Crystal; Space group; System; Functional; Remark; Result
LaNiGa; P2₁/c; r²SCAN geometry, a < b < c setting; LAK + Boltzmann transport with a constant mean free path; not checked against measurements; "relative resistivity change in a transverse magnetic field (orbital effect, averaged over three axes, B times mean free path of 100 T nm) 2.7 %; relative resistivity change in a transverse magnetic field (orbital effect, averaged over three axes, B times mean free path of 1000 T nm) 74 %; ordinary (orbital) longitudinal magnetoresistance averaged over three axes at a field–mean-free-path product of 100 T nm 1.2 %; ordinary (orbital) longitudinal magnetoresistance averaged over three axes at a field–mean-free-path product of 1000 T nm 20 %"
bare W(110) surface; -; reaction HfI4 → HfI3* + I*, 1.13 nm² surface unit cell; RPBE//r2SCAN+rVV10; r2SCAN+rVV10 missed its lab check on barriers; "reaction barrier from the adsorbed state 0.17 eV; ΔE‡ relative to the separated reactants -2.49 eV"